Calculated properties

formula; space group; case; functional; remark; result
LiAg; I41/amd; -; WC; -; "average DOS within approximately ±0.4 eV of the Fermi level 0.295 states/eV per atom; ħω_p (directional average) 6.878 eV; Drude plasma frequency for light polarized in the basal plane 6.298 eV; unscreened plasma frequency along c 7.912 eV; (ρλ)_avg over directions 10.44 10⁻¹⁶ Ω m²; ρλ figure of merit for basal-plane transport 12.00 10⁻¹⁶ Ω m²"
intermetallic MgZrRuGa; #216; Sc dopant on a Zr site (ScZr), sublattice concentration 1/8; PBEsol; -; average DOS within approximately ±0.4 eV of the Fermi level 0.585 states/eV per atom
Pb3Ge8Si3; Cm; -; AM05; -; average DOS within approximately ±0.4 eV of the Fermi level 0.140 states/eV per atom
intermetallic Ta6NbRu5Cu2; #6; neutral Cu-on-Ru antisite (CuRu) (site 5 of 5), supercell size: 28 atoms; r2SCAN; -; average DOS within approximately ±0.4 eV of the Fermi level 0.610 states/eV per atom
LiGaTaS4; Imma; -; PBEsol; -; average DOS within approximately ±0.4 eV of the Fermi level 0.325 states/eV per atom
intermetallic VRu2Fe; #225; -; LDA; -; "average DOS within approximately ±0.4 eV of the Fermi level 1.014 states/eV per atom; spin polarization near the Fermi level -18.70 %; max. atomic spin moment m_s 2.835 μ_B"
GeSSe; #164; In dopant on a Ge site (InGe) (next to 6 Se), x_In = 12.5%; r2SCAN; -; average DOS within approximately ±0.4 eV of the Fermi level 0.193 states/eV per atom
molybdenum cobalt silicide (MoCoSi); #216; Ru dopant on a Co site (RuCo), x_Ru = 25%; r2SCAN; doubtful; "average DOS within approximately ±0.4 eV of the Fermi level 0.687 states/eV per atom; spin polarization near the Fermi level 43.11 %"
Pt4GeSi3; #26; neutral N interstitial defect (N_i), supercell size: 32 atoms; LAK; -; average DOS within approximately ±0.4 eV of the Fermi level 0.215 states/eV per atom
TaWSe2Te2; #156; Bi dopant on a Te site (BiTe) (next to 3 Ta), sublattice concentration 1/8; r2SCAN+D3(BJ); doubtful: the average over energy may be far from the value at the Fermi level itself, and can even change the other way; average DOS within approximately ±0.4 eV of the Fermi level 0.304 states/eV per atom
strontium copper antimonide (SrCuSb); #194; neutral vacant Sb site (VSb), supercell size: 24 atoms; PBEsol; doubtful; average DOS within approximately ±0.4 eV of the Fermi level 0.246 states/eV per atom
Ni3S4; I41/amd; neutral Ni vacancy (4-fold site), 28-atom cell; PBEsol; -; average DOS within approximately ±0.4 eV of the Fermi level 0.564 states/eV per atom
Mo3Re; Pm-3n; -; rSCAN; -; average DOS within approximately ±0.4 eV of the Fermi level 0.762 states/eV per atom
WP2; Cmc21; S substituting for P (4-fold site), 1 in 24; PBEsol; -; average DOS within approximately ±0.4 eV of the Fermi level 0.181 states/eV per atom
hcp Cd; #194; Ag at a substitutional site (AgCd), 2.78% Ag doping, +2% biaxial strain in the (0001) plane; optB88-vdW; -; average DOS within approximately ±0.4 eV of the Fermi level 0.343 states/eV per atom
intermetallic TaMoCo2; #65; Pd dopant on a Co site (PdCo), x_Pd = 25%; PBE; -; average DOS within approximately ±0.4 eV of the Fermi level 0.879 states/eV per atom